First-principles data

1. gas-phase reaction WCl5 + NH3 → WCl4(NH2) + HCl: r2SCAN-D4//PBE0-D3(BJ) (remark: not checked against measurements; spin-orbit coupling is treated only roughly) reaction enthalpy at 298 K -15.4 kJ/mol
2. Zn atom inserted into amorphous LaAlO3, averaged over cells with only the lowest-energy site of each counted: DD-PBE0 on r2SCAN geometries (remark: not checked against measurements; a learned potential made the glass) transition level above valence band (+2/0) 4.39 eV